First-principles data

| Crystal | Case | Method | Remark | Result |
|---|---|---|---|---|
| Ir_4 cluster on the clean RuAl(110) surface | putative global minimum, unreacted with the surface | r2SCAN+rVV10 | this method missed its lab check; a larger cell may hold a lower, longer shape; the program warned about an electronic state; the slab's magnetism may be an artefact | binding energy per atom relative to isolated adatoms (positive = bound) 0.55 eV; detachment energy of one atom to an isolated adatom 0.78 eV; formation energy per metal atom (reference: bulk metal) 0.96 eV; average energy per atom needed to remove all atoms of the cluster from the surface to vacuum as free atoms 6.61 eV; energy to split into supported clusters of 2 and 2 atoms 0.53 eV |
| Pd_3 cluster on the clean TiN(100) surface | putative global minimum, unreacted with the surface | RPBE | the same calculation in r2SCAN+rVV10 missed its lab check | binding energy per atom relative to isolated adatoms (positive = bound) 0.37 eV; detachment energy of one atom to an isolated adatom 0.64 eV; average energy per atom needed to remove all atoms of the cluster from the surface to vacuum as free atoms 2.23 eV |